{"formula": "TiPt6Sn", "sg": "P4/mmm, no. 123", "xc": "DFT-PBEsol", "G [GPa]": 90, "E [GPa]": 240}